First-principles data

We ran r²SCAN+rVV10 on Pnma MoO3(100) on Ibam SiSe2(010) and found that its work of separation is 0.152 J/m², its shortest distance across is 3.12 Å and its interface dipole is 1.09 eV.

When the RuO2 (110)/GeSe monolayer contact is calculated with r²SCAN+rVV10 (remark: the sheet didn't stay whole), the unrelaxed work of separation is 1.99 J/m², the spacing is 1.72 Å, the work function of the contact is 5.50 eV and the change of vacuum level on adding the sheet is -1.01 eV.

When the (10-10) surface of Ta6CoB2 (space group P-62m) (no spin) is calculated with DFT-r2SCAN, the surface energy is 2.66 J/m².

When SrS (100) grown on UO3 (100) is calculated with r²SCAN+rVV10 with HSE06 band edges, the valence offset (film less substrate) is 1.16 eV and the conduction offset (film less substrate) is 2.24 eV.